DFT results

PBEsol predicts that the neutral Se self-interstitial in ordered InSe0.75S0.25 [No. 156] (32-atom host supercell, chemical potentials taken from the elemental phases) (remark: doubtful: it includes the strain energy of another functional's geometry) has a formation energy of 1.73 eV. SevenNet-0 (machine-learned potential) predicts that a neutral Co antisite on the Pd site in Co3PdSi4 [No. 146] (32-atom host supercell, chemical potentials taken from the elemental phases) has a formation energy of -0.50 eV.